First-principles data

[transition-state theory on optB88-vdW//r2SCAN+rVV10] bare Cu(111) surface, reaction [C8H17S]* + HfCl4 → Cl* + [C8H17S]HfCl3 at a full inhibitor layer of 1-octanethiol (bound by OctSH → C8H17S* + ½ H2; 6.1 per nm²), less one molecule per cell,, 1.48 nm² supercell, gas pressure 10 Pa (remark: not checked against measurements; from a constrained structure, not a true saddle; the products lie above the transition state; the top may be a constrained point on the way into the layer; with estimated vibrations): Arrhenius activation energy of the reaction from the adsorbed state at 250 °C = 1.54 eV, log10(k/s⁻¹) from the adsorbed state at 250 °C = -2.8, log10 of the reactive sticking probability at 250 °C = -13.3
[transition-state theory on rev-vdW-DF2//r2SCAN+rVV10] clean Si(001)-(2×1), reaction GeH3CH3(g) → GeH2CH3* + H* (dissociative adsorption) at neighbouring atoms of two dimers in one row (bare Si and bare Si), A = 2.36 nm² per surface cell (remark: r2SCAN+rVV10 missed its lab check on barriers): log10 k (s⁻¹) for barrier crossing from the adsorbed state, 800 °C = 10.9, log10 k (s⁻¹) for barrier crossing from the adsorbed state, 1000 °C = 11.2
[harmonic transition-state theory on rev-vdW-DF2] reaction MoCp2Cl2* + Al(CH3)3* → MoCp2Cl* + Al(CH3)3Cl* on Mo(110) (remark: this method missed its lab check on barriers; the barrier may be far too high, as the path may not begin at the reactant's lowest pose; DFT didn't follow the whole path): log10 of the forward rate coefficient in s⁻¹ per surface site at 200 °C, for unit coverages of the reactants = 0.9, log10 of the forward rate coefficient in s⁻¹ per surface site at 300 °C, for unit coverages of the reactants = 2.9, log10 of the forward rate coefficient in s⁻¹ per surface site at 400 °C, for unit coverages of the reactants = 4.3
[r2SCAN+rVV10] Ti-alloyed polar Pca2₁ Hf0.5Zr0.5O2 with Ti on 6.25% of cation sites, (111) film, 0% biaxial strain, Hf15Zr15Ti2O64 SQS cell, homogeneous polarization switching via Pbcm with O crossing the cation planes (remark: not checked against measurements): energy barrier for polarization reversal = 138.1 meV per formula unit, relative energy of the reversed state (initial state = 0, dopants not redistributed) = 0.4 meV per formula unit, c-axis spontaneous polarization, half the polarization change on switching = 68.4 μC cm⁻², out-of-plane spontaneous polarization = 39.9 μC cm⁻²
[transition-state theory on rev-vdW-DF2//r2SCAN+rVV10] amorphous Si3N4 with 4.3 NH2 and 4.3 NH per nm², tetrakis(dimethylamido)titanium adsorbed on a full inhibitor layer of acetylacetone (enol) (bound by Hacac + NH2* → C5H7O2* + NH3; 3.4 per nm²), 1.16 nm² cell, gas at 10 Pa (remark: not checked against measurements; one patch of a glass that a learned potential made; the slab has a lower form; with estimated vibrations): log10 of the equilibrium fractional coverage by the intact molecule at 250 °C, ignoring reactions = -9.4
[r2SCAN ΔSCF on r2SCAN+rVV10 geometries] (101) face of alpha-cristobalite SiO2 carrying 4.9 hydroxyls per square nanometre as single silanols, Mo atom (in C10H24MoN3; bonded to 3 N, and to O of the surface) of the adsorbed product of the step O-H* + Mo(NtBu)2(NMe2)2 → O-Mo(NtBu)2(NMe2)* + HNMe2, surface coverage 0.61 nm⁻² (remark: not checked against measurements; the product may have lower forms; less sure for a transition metal in a compound): core-level Mo 3d5/2 binding-energy shift (relative to Mo bonded to 4 N in gaseous Mo(NtBu)2(NMe2)2) = 0.97 eV, initial-state part of the Mo 3d5/2 shift (relative to Mo bonded to 4 N in gaseous Mo(NtBu)2(NMe2)2) = 1.41 eV, final-state (screening) part of the Mo 3d5/2 shift (relative to Mo bonded to 4 N in gaseous Mo(NtBu)2(NMe2)2) = -0.44 eV
[r2SCAN+rVV10] vitreous InGaZnO4, reaction Ga-O + H2 → Ga-H + H-O of one molecule with one Ga-O bond, at one 2.13 Å bond picked for a low transition state, with the attacked Ga bonded to 5 O, and the leaving O to 2 Zn, 1 In and 1 Ga at angles of 93°, 121° and 129° to the bond (remark: this method missed its lab check on reaction energies; a learned potential made the glass; the search is unsure in glasses with a metal; reducing the cations instead may be far more favourable): Gibbs free energy of reaction at 25 °C with each gas at 1 bar = 1.21 eV, Gibbs free energy of reaction at 400 °C with each gas at 1 bar = 1.71 eV, Gibbs free energy of reaction at 900 °C with each gas at 1 bar = 2.38 eV
[r2SCAN+rVV10] short-circuited Ru(0001)/Pca2_1-Hf0.5Zr0.5O2(111)/Ru(0001) heterostructure, 6 cation planes thick, ordered alloy, hcp Ru strained to fit the film, abrupt single-domain model, polarization counted from cubic fluorite, with 1 O removed for each outermost cation at its top interface, polarized toward the top interface, at the interface that the polarization points toward (remark: not checked against measurements): interfacial separation (outermost film cations to first electrode plane) = 2.30 Å, buckling of the first electrode layer = 0.28 Å, Q_Bader/A of the electrode's nearer half = -6.64 e/nm²